{"compound": "Cd2ZnI6", "space_group": "P-31m", "method": "Meep, on r2SCAN with the gap of HSE06", "WGP ER (λ = 193 nm) [dB]": 36.9, "transmission of the wire grid at 193 nm [%]": 20}
{"compound": "MgFe₂As₂", "space_group": "P4₂/nmc", "method": "r2SCAN", "total magnetic moment per atom [μB/atom]": 0.00}